Computed values

ωB97M-V/SMD//B3LYP-D4 gives the third transition state in the aqueous cleavage of the Si-Si bond of Si(OH)3-Si(SiH3)3 (a cluster model of silicon) by HF (3 further explicit waters, etchant at 1 mol/L, associative path; at this point: H transfer) a q_IAO(central Si) of 2.01 e and an IAO partial charge of the leaving silicon atom of -0.41 e.
ωB97M-V/SMD//B3LYP-D4 gives the third transition state in the aqueous cleavage of the Si-As bond of SiH2(OH)-AsH2 (a cluster model of arsenic-doped silicon) by OH⁻ with N(CH3)4⁺ (3 further explicit waters, etchant at 1 mol/L, its parts already together, associative path; at this point: H transfer) a q_IAO(central Si) of 1.35 e and an IAO partial charge of the leaving arsenic atom of -0.44 e.
ωB97M-V/SMD//B3LYP-D4 predicts that the third transition state in the aqueous cleavage of the Si-Si bond of SiF3-Si(GeH3)3 (a cluster model of SiGe) by water (3 further explicit waters, in pure water, associative path; at this point: 2 H transfers) has a q_IAO(central Si) of 2.12 e and an IAO partial charge of the leaving silicon atom of -0.40 e.
ωB97M-V/SMD//B3LYP-D4 predicts that the third transition state (TS3) in the aqueous cleavage of the Si-Si bond of Si(SiH3)(OH)2-SiH3, a cluster model of silicon, by OH⁻ (1 further explicit water, etchant at 1 mol/L, associative path; at this point: H transfer) has a q_IAO(central Si) of 1.56 e and an IAO partial charge of the leaving silicon atom of 0.00 e.